First-principles data

## orthorhombic Ta8MoGa2Ge (191) surface (#66)
r2SCAN meta-GGA results
work function φ: 3.99 eV